{"formula": "Nb2PtNiCu2Al2", "sg": "P-4m2", "xc": "rVV10", "atomic volume [A^3/atom]": 14.9}
{"formula": "Ni5PdAl2", "sg": "I4/mmm", "xc": "hybrid DFT (HSE06)", "remark": "doubtful", "atomic volume [A^3/atom]": 11.8}